Compound & Symmetry & System & Theory & Remark & Result \\
\hline
gas-phase reaction CoCp(CO) + cyclo[NHSiH2NHSiH2] → CoH(cyclo[NSiH2NHSiH2])Cp(CO) & - & second reactant: a molecular model of a silazane ring of two Si; surface modeled: silicon nitride & ωB97X-D3(BJ) & - & Hirshfeld (stockholder) charge of cobalt in the product 0.12 e \\
wurtzite ZnO & P6$_{3}$mc, no. 186 & C$_{i}$, using elemental reference phases for the atomic chemical potentials & r2SCAN with HSE06 band edges & a lower state may be missing; not checked against measurements & ΔH$_{f}$ (E$_{F}$ = E$_{VBM}$ + E$_{g}$/2) 3.40 eV; favoured charge state with the Fermi energy at the middle of the band gap 2 e \\
Pca21-phase Hf$_{0.5}$Zr$_{0.5}$O$_{2}$ with tin on 6.25% of its cation sites and charge-uncompensated vacancies on 3.12% of its O sites & - & zero stress, one Hf$_{15}$Zr$_{15}$Sn$_{2}$O$_{62}$ special quasirandom structure (SQS) & DFT-r2SCAN & not checked against measurements & calculated electronic band gap (counting any defect levels) 2.9 eV \\
methylated amorphous SiO2 (a model of SiOCH), with 2.8 Si-CH3 and 1.4 OH per nm² & - & reaction [C4H12NSi]* + Ru(dmbd)(CO)3 → [C4H12NSi]Ru(dmbd)(CO)2* + CO (Ru(dmbd)(CO)3 = tricarbonyl(2,3-dimethylbutadiene)ruthenium) at a full inhibitor layer of bis(dimethylamino)dimethylsilane (bound by SiMe2(NMe2)2 + H* → SiC4H12N* + C2H7N; 0.7 per nm²), 1.45 nm² cell & r2SCAN+rVV10 & an unconfirmed saddle; one patch of a glass that a learned potential made; the slab may have a lower form & Ru–N distance of the forming or breaking bond in the activated complex 2.83 Å; Ru–C distance of the forming or breaking bond in the activated complex 2.49 Å \\
sapphire (Al$_{2}$O$_{3}$) & - & N$_{O}$–N$_{O}$ center, charge +2, spin 1, about C1 symmetry, nucleus: Al with 5 O at 1.83 to 1.98 Å and 1 N at 2.12 Å, 2.9 Å from the atom with the most spin & DD-PBE0 on HSE06 geometries & the isotropic part lacks core polarization & ²⁷Al isotropic hyperfine coupling constant 18.1 MHz; b(²⁷Al) = (A$_{∥}$ − A$_{iso}$)/2 3.41 MHz \\
fourth transition state in the aqueous cleavage of the Si-O bond of SiF3-OB(OH)3⁻ (a cluster model of borosilicate glass) by HF2⁻ & - & 3 further explicit waters, etchant at 1 mol/L, associative path; at this point: Si-O breaks & ωB97M-V/SMD//B3LYP-D4 & continuum solvation is poor at so high a charge & Wiberg bond index of the Si–O bond to the leaving group 0.07; intrinsic atomic orbital (IAO) charge on the Si center 2.02 e; leaving O atom charge (IAO) -0.80 e \\
the reaction AlCpCl* → Al(Cp)* + Cl* on Al/Ni-terminated NiAl(110) & - & - & rev-vdW-DF2 & this method puts whole depositions too far uphill & reaction energy E$_{rxn}$, non-interacting separate adsorbates 0.04 eV \\
gas-phase reaction Cu(OiPr) → CuH + Me2CO & - & - & PBE0-D3(BJ) & not checked against measurements & heat of reaction at 298 K (ΔH, negative if exothermic) 43.2 kJ mol⁻¹; ΔS of reaction at T = 298 K and p = 1 bar 153 J/(mol K) \\
alpha-Si$_{3}$N$_{4}$ & P31c, no. 159 & Pd$_{Si}$, Wyckoff 6c, CN = 4 (N), d$_{avg}$ = 1.74 Å & r2SCAN with HSE06 band edges & - & zero-phonon line (ZPL) for hole capture at q = -2 3.48 eV; relaxation energy E$_{rel}$ (hole capture, initial charge -2) 0.96 eV; average vibrational quantum for hole capture by a center of charge -2 62 meV; classical hole capture barrier (q = -2) 1.64 eV; emission bandwidth at 300 K for hole capture by a center of charge -2 0.63 eV \\
cleavage of hydrogen from surface-bound H$_{2}$O, with OH and H both staying adsorbed, on NiSi$_{2}$(111) terminated by silicon & - & - & rev-vdW-DF2 & - & stretched O-H bond length in the TS geometry (bond breaking) 1.32 Å; magnitude of the imaginary frequency at the transition state in the rigid-slab approximation 1225 1/cm; total net Bader charge of the adsorbed species in the TS geometry -0.42 e; zero-point energy contribution to the forward activation barrier -0.18 eV \\
gaseous AlH2Cl & - & name: chlorodihydridoaluminium & r2SCAN-D4//ωB97X-D3(BJ) & this method's mean absolute error is over its lab check's limit & vertical ionization energy 10.71 eV \\
Mo-site Re in free-standing MoSi$_{2}$N$_{4}$ single layer & - & - & rev-vdW-DF2 & depends on the cell's size; not checked against measurements & neutral-state formation energy with hcp rhenium and body-centred cubic molybdenum as the reference phases 2.16 eV \\
gaseous Mo(allyl)(CO)⁻ & - & triplet, anion of: (allyl)(carbonyl)molybdenum & ωB97X-D3(BJ) & a ground state's spin is unsure & minimum Mo–C distance between central atom and ligand 1.859 Å; longest Mo(center)–C(ligand) distance 2.193 Å; C-Mo-allyl angle 90 degrees \\
monoclinic ZrO2 & P21/c & Rh on Zr's site, net spin 3 μB at charge +2 and 2 μB at charge +1 & DFT-r2SCAN & the same atoms are lower as another defect; the host also self-traps holes; such barriers missed their lab check, and real ones can be far lower & ΔE$_{b}$ for hole capture, q = +1 (classical, from potential energy curves along the configuration coordinate) 0.12 eV \\
one added water molecule (whole or as two hydroxyls) in amorphous Ga-Zn oxide (Ga:Zn = 1:5) & - & at a site beside a void where it rests at charge 0 as two hydroxyls, with O bonded to Zn at 1.94 Å, Zn at 2.01 Å, Zn at 2.36 Å, and O bonded to Zn at 2.12 Å, Zn at 2.13 Å, Zn at 2.14 Å & DFT-HSE06 & a learned potential made the glass; not checked against measurements, and a related check on crystals missed; one site in one model & ΔE(molecule → 2 OH) -0.76 eV \\
*Al(CH$_{3}$O)Cl → *AlCl + *CH$_{3}$O on the Al-terminated (110) facet of Al$_{3}$Ta & - & - & optB88-vdW//rev-vdW-DF2 & the same calculation in rev-vdW-DF2 missed its lab check; the saddle has no imaginary mode on a rigid slab & E$_{a}$ from the adsorbed reactant 0.78 eV \\
solid Zn(C14H28N3OS)2 (C14H28N3OS has SMILES CC(C)N(C(=O)N=C([S-])N(C(C)C)C(C)C)C(C)C) & - & crystallizing as discrete molecules in P21, with Z = 2 for the primitive cell & rev-vdW-DF2 & this method missed its lab check on differences between like compounds & ZPE correction to the sublimation energy -3.2 kJ mol⁻¹ \\
bond-cleaving attack of water, assisted by F⁻, on the Si–N bond of the Si3N4 cluster model Si(NHSiH$_{3}$)$_{2}$(OH)-NHSiH$_{3}$ in the aqueous phase & - & 3 added explicit waters, c(etchant) = 1 mol/L, along the associative path & ωB97M-V/SMD//B3LYP-D4 & this method missed its lab check & relative electronic energy of the pre-reactive complex (separated reactants set to zero) -49.8 kJ mol⁻¹; electronic energy of the first transition state (Si–O bond formation with hydrogen transfer) with respect to the isolated reactants 17.1 kJ mol⁻¹; electronic energy ΔE of the first intermediate (an adduct) with the separated reactants as zero -2.0 kJ mol⁻¹; relative electronic energy of TS2 (2 H transfers, separated reactants as zero) 25.4 kJ mol⁻¹; E$_{elec}$ rel. to isolated reactants (2nd intermediate, adduct) -41.0 kJ mol⁻¹; third-step (Si–N bond scission) transition-state electronic energy relative to the reactants at infinite separation -32.3 kJ mol⁻¹ \\
initially bare rutile TiO2(110), after replacing 7.8 O per nm² by 2 F each & - & reaction O(surface) + 2 HF(g) → 2 F(surface) + H2O(g), 1.15 nm² cell & RPBE//r2SCAN+rVV10 & not checked against measurements; a rebuilt layer, which a real surface needn't reach; sensitive to the slab's thickness & mean energy of reaction for building up this coverage from zero -1.03 eV; mean ΔE$_{rxn}$ from 5.2 nm⁻² up to this coverage -1.04 eV \\
gas-phase reaction CoCl2(NH3) → CoCl2 + NH3 & - & - & ωB97M(2)//PBE0-D3(BJ) & this method missed its lab check & bond strength as the dissociation enthalpy at T = 298 K 102.8 kJ mol⁻¹ \\
amorphous In-Ga-Zn oxide (In:Ga:Zn = 3:1:2) & - & O atom (bonded to 1 In and 2 Ga; 2.86 Å from the defect) at an O vacancy holding one H (charge +1; as H on metal; the missing O was bonded to 1 In, 1 Ga and 2 Zn; nearest metals Zn at 2.0 Å, Zn at 2.0 Å, In at 2.5 Å, Ga at 2.9 Å and Ga at 3.2 Å) & LAK on r2SCAN geometries & such values missed their lab check; a learned potential made the glass & ¹⁷O quadrupole coupling constant (C_Q) 4.69 MHz \\
gas-phase dissociative electron attachment e⁻ + HfCl3(NEtMe) → HfCl3 + NEtMe⁻ & - & - & B2GP-PLYP-D3(BJ)//ωB97X-D3(BJ) & not checked against measurements & thermodynamic energy threshold E$_{thr}$ at 0 K 3.78 eV \\
4H-SiC & - & Mn$_{Si}$, at the 2a Wyckoff position with 4 C nearest neighbours, average distance 1.88 Å & DD-RSH-CAM & this method missed its lab check on levels & FWHM at 300 K of the luminescence from electron capture by a centre of charge 0 0.38 eV \\
reaction Cu(acac)* → Cu(CH3C(O)CHC(CH2)O)* + H* on Al-terminated θ-CuAl2(001) & - & acac: acetylacetonate & r2SCAN+rVV10//rev-vdW-DF2 & the same calculation in rev-vdW-DF2 missed its lab check; the surface itself rearranges & E$_{a}$ from the adsorbed reactant 1.63 eV \\
the reaction Mo(cyclo[C(CH2CH2)CHCHCHCH])(EtCp)* → Mo(EtCp)* + cyclo[C(CH2CH2)CHCHCHCH]* on Mo(110) & - & - & r2SCAN+rVV10//rev-vdW-DF2 & this method puts whole depositions too far uphill & reaction energy E$_{rxn}$, non-interacting separate adsorbates -0.12 eV \\
CaSi2 & R-3m & Si on Ca's site paired with one Ca vacancy & DFT-r2SCAN & this method missed its lab check on diffusion in compounds; a lower path may exist & E$_{m}$ in the basal plane 0.85 eV; activation energy for diffusion in the basal plane (formation + migration), stoichiometric crystal at 300 °C 3.56 eV; diffusion barrier within the basal plane with the lowest metastable state along the pathway as the energy zero 0.82 eV \\
cubic ZnSe & - & H$_{i}$, using elemental reference phases for the atomic chemical potentials & DFT-HSE06 & not checked against measurements & ΔH$_{f}$ (E$_{F}$ = E$_{VBM}$ + E$_{g}$/2) 1.32 eV; favoured charge state with the Fermi energy at the middle of the band gap 1 e; defect formation energy ΔH$_{D}$,q (q = +1, E$_{F}$ = E$_{V}$) 0.11 eV; defect formation energy ΔH$_{D}$,q (q = -1, E$_{F}$ = E$_{V}$) 3.55 eV \\
In-Ga-Zn oxide (amorphous, 1:3:6 metal atomic ratio) & - & O atom (bonded to 1 Ga and 3 Zn; 3.04 Å from the defect) at an O vacancy holding one H (charge +1; as H on metal; the missing O was bonded to 2 Ga and 2 Zn; nearest metals Ga at 1.9 Å, Zn at 2.1 Å, Zn at 2.5 Å, Ga at 3.0 Å and Zn at 3.1 Å) & LAK on r2SCAN geometries & such values missed their lab check; a learned potential made the glass & ¹⁷O quadrupole coupling constant (C_Q) -2.90 MHz \\
single gas-phase pair of neutral Sn and Ta atoms & - & lowest-energy electronic solution found, vs. two non-interacting atoms & scalar-relativistic LDA & not checked against measurements & two-body interaction energy at 0.9 Å separation 433.0 eV; two-body interaction energy at 1 Å separation 272.9 eV \\
wurtzite AlN with C on 4.17% of the anion sites and O on 4.17% of the anion sites & - & stress-free, Al48C2N44O2 cell & r2SCAN+rVV10 & - & average volume per cation 20.86 Å³; axial ratio 1.600; ⟨u⟩ 0.3821 \\
the reaction HI* + O* → OH* + I* on W(110) & - & - & optB88-vdW//rev-vdW-DF2 & the same calculation in rev-vdW-DF2 missed its lab check & energy barrier measured from the isolated adsorbed reactants 0.18 eV \\
dissociation step *CCO → *CO + *C on the (211) facet of Rh & - & - & rev-vdW-DF2 & this method missed its lab check & E$_{a}$ from the adsorbed reactant 0.45 eV \\